Computed values

Q: What does r2SCAN with HSE06 band edges give for a cobalt dopant on an aluminum site (CoAl) in Al3 Ga1 P4 [P4̄3m] (ordered phase of the alloy) (remark: this method missed its lab check)?
A: The most positive thermodynamically stable charge state is 1 e and the minimum stable charge state is -1 e.

Q: What does r2SCAN on HSE06 geometries give for a vanadium dopant on a titanium site in tetragonal strontium titanium oxide [I4/mcm] (charge -1, spin 1, about C1 symmetry, nucleus: O with 1 Ti at 1.84 Å, 1 V at 2.03 Å and 2 Sr at 2.67 to 2.69 Å, 2.03 Å from the atom with the most spin) (remark: some of the distortion may be the host's own)?
A: The ¹⁷O nuclear quadrupole coupling e²Qq/h is -0.90 MHz and the ∫(ρ↑ − ρ↓) dV over the atom's Voronoi cell is 0.022 electrons.

Task: estimate the r2SCAN on r2SCAN+rVV10 geometries result for intact adsorbed Br2 on bare alpha-Al₂O₃ (0001) (at a coverage of 0.73/nm²).
Answer: change in vacuum level on adsorption (after minus before) 0.11 eV

Task: estimate the r2SCAN+rVV10 result for the reaction Zr-O + NH3 → Zr-NH2 + H-O of one molecule with one Zr-O bond in amorphous ZrSiO4 (at one 2.19 Å bond picked as typical, with the attacked Zr bonded to 7 O, and the leaving O to 1 Si and 2 Zr at angles of 102° and 105° to the bond) (remark: not checked against measurements; a learned potential made the glass; other bonds change too; the search is unsure in glasses with a metal; includes a lasting rearrangement of the glass).
Answer: energy of the molecular precursor state relative to the gas-phase molecule plus the empty glass 0.23 eV

Task: estimate the DD-r2SCAN result for a defect pair of substitutional sulfur and fluorine in an interstitial position (S_Si–Fᵢ) in silicon (M_tot = 0 μ_B at q = +1, M_tot = 1 μ_B at q = 0) (remark: it has rearranged away from the named sites; such values missed their lab check).
Answer: Franck–Condon shift d_FC in charge state +1, from the geometry of charge state 0 0.02 eV, Huang–Rhys factor S for relaxation in charge state +1 from the geometry of charge state 0 0.57, effective phonon energy at charge +1, +1/0 configuration coordinate 34 meV, Franck–Condon shift d_FC in charge state 0, from the geometry of charge state +1 0.02 eV, Huang–Rhys factor S for relaxation in charge state 0 from the geometry of charge state +1 0.53 and effective phonon energy at charge 0, +1/0 configuration coordinate 32 meV

Q: What does r2SCAN+rVV10 give for initially bare HfN(100), after adsorbing 2.5 F per nm² (0.81 nm² cell)?
A: The mean Bader charge before modification of surface Hf bonded to 1 F of the added atoms is 2.04 e, the mean net atomic charge (Bader) after modification, surface Hf with 1 added F neighbours is 2.38 e, the initial mean bond distance to back-bonded N neighbors, intact bonds, for surface Hf that takes up 1 added F is 2.238 Å and the average length of the unbroken Hf–N back bonds after surface modification, for surface Hf atoms with 1 added F attached is 2.293 Å.

Q: What does PBEsol ΔSCF on r2SCAN geometries give for a gold dopant on a gallium site (AuGa) in gallium(III) phosphide (charge -2, atom: Ga with 4 P at 2.31 to 2.38 Å, 3.8 Å from the defect) (remark: such values missed their lab check, which had only other elements; one k-point can split like atoms by about 0.3 eV)?
A: The Ga 2p core-level shift relative to the perfect crystal is -0.67 eV.

Task: estimate the r2SCAN molecular dynamics result for the recoil ejection of Br from the surface of OH-covered amorphous HfO₂ (6.7 nm⁻²) whose OH was then replaced by Br at 3.3 nm⁻² (6.526 eV Br recoil perpendicular to and away from the surface, site 2.00 Å below the outermost atom, 2 Br–Hf surface bonds, cell area 1.19 nm², 0 K, one run) (remark: a learned potential made the glass).
Answer: restoring force on the bromine atom at t = 13.3 fs 2.02 eV/Å, restoring force on the bromine atom at t = 26.8 fs 2.01 eV/Å, restoring force on the bromine atom at t = 43.3 fs 1.64 eV/Å, restoring force on the bromine atom at t = 59.8 fs 1.29 eV/Å, restoring force on the bromine atom at t = 79.3 fs 0.96 eV/Å and restoring force on the bromine atom at t = 100.3 fs 0.72 eV/Å